First-principles data

r2SCAN run on PtIn3 in Pnma finished: nearest neighbours (Pt–In) = 2.79 Å
r2SCAN run on Sc3Ni8Au in R3m finished: nearest neighbours (Ni–Ni) = 2.38 Å, nearest neighbours (Sc–Ni) = 2.72 Å, nearest neighbours (Ni–Au) = 2.80 Å
r2SCAN run on ZrNb6Sn6 in P6/mmm finished: nearest neighbours (Nb–Nb) = 2.87 Å, nearest neighbours (Nb–Sn) = 2.90 Å, nearest neighbours (Zr–Sn) = 3.05 Å
r2SCAN run on HfCuGa2 in P4/mmm finished: nearest neighbours (Cu–Ga) = 2.80 Å, nearest neighbours (Hf–Ga) = 2.80 Å